crystal	space group	case	theory	remark	top optical phonon [cm⁻¹]
orthorhombic Rh3Pd3Zn3InGa2	Cmm2	-	MACE-MPA-0 (machine-learned potential)	without LO-TO splitting	213
Ba4N2HCl	R-3m	on the lattice of Sr4N2HCl	PET-MAD-S 1.6 (machine-learned potential)	without LO-TO splitting	882